At the r2SCAN meta-GGA level, tetragonal Ti₅WZn₄ (No. 123) shows a nearest-neighbour Ti–W distance of 2.70 Å and a nearest-neighbour Ti–Zn distance of 2.72 Å.
At the r2SCAN+rVV10 level, monoclinic C₁₅H₁₈ClNO₄S (No. 4) shows a nearest-neighbour C–S distance of 1.81 Å.
According to r2SCAN meta-GGA, NaLi2CuF6 (R3) has a nearest-neighbour Cu–F distance of 1.89 Å, a nearest-neighbour Li–F distance of 1.91 Å and a nearest-neighbour Na–F distance of 2.18 Å.
According to r2SCAN meta-GGA, hexagonal Ba₃In₃PtSn₂ (No. 189) has a nearest-neighbour Pt–In distance of 3.09 Å, a nearest-neighbour In–Sn distance of 3.20 Å and a nearest-neighbour Ba–Pt distance of 3.21 Å.
According to r2SCAN meta-GGA, triclinic Be₈Fr₆O₁₁ (No. 2) has a nearest-neighbour Be–O distance of 1.50 Å and a nearest-neighbour Fr–O distance of 2.88 Å.
According to r2SCAN meta-GGA, cubic GePtSr (No. 198) has a nearest-neighbour Pt–Ge distance of 2.40 Å and a nearest-neighbour Sr–Pt distance of 3.26 Å.
According to r2SCAN meta-GGA, YScS2 (R-3m) has a nearest-neighbour Sc–S distance of 2.63 Å and a nearest-neighbour Y–S distance of 2.75 Å.
According to r2SCAN meta-GGA, monoclinic NSSe₂Y₄ (No. 10) has a nearest-neighbour Y–N distance of 2.46 Å, a nearest-neighbour Y–S distance of 2.70 Å and a nearest-neighbour Y–Se distance of 2.83 Å.
According to r2SCAN+U, Ca2MgMn2O8·2H2O (P-1) has a nearest-neighbour O–H distance of 1.00 Å, a nearest-neighbour Mn–O distance of 1.65 Å, a nearest-neighbour Mg–O distance of 2.02 Å and a nearest-neighbour Ca–O distance of 2.34 Å.
At the r2SCAN meta-GGA level, cubic GaMnPtTi (No. 216) shows a nearest-neighbour Mn–Ga distance of 2.67 Å, a nearest-neighbour Ti–Mn distance of 2.67 Å and a nearest-neighbour Ti–Pt distance of 2.67 Å.
At the r2SCAN meta-GGA level, rhombohedral CuFe₃Rh₄ (No. 166) shows a nearest-neighbour Fe–Rh distance of 2.53 Å and a nearest-neighbour Rh–Cu distance of 2.60 Å.
According to r2SCAN meta-GGA, cubic Ca₃CdN (No. 221) has a nearest-neighbour Ca–N distance of 2.46 Å and a nearest-neighbour Ca–Cd distance of 3.48 Å.
According to r2SCAN meta-GGA, cubic PtZn₄ (No. 229) has a nearest-neighbour Pt–Zn distance of 2.48 Å.
According to r2SCAN meta-GGA, tetragonal AsCoNSr₂ (No. 123) has a nearest-neighbour Co–N distance of 1.78 Å, a nearest-neighbour Sr–N distance of 2.74 Å and a nearest-neighbour Sr–As distance of 3.27 Å.
According to r2SCAN+rVV10, K7Fe5S10 (C2/c) has a nearest-neighbour Fe–S distance of 2.24 Å and a nearest-neighbour K–S distance of 3.05 Å.
According to r2SCAN meta-GGA, orthorhombic C₃CrSc₃ (No. 63) has a nearest-neighbour Cr–C distance of 1.80 Å and a nearest-neighbour Sc–C distance of 2.26 Å.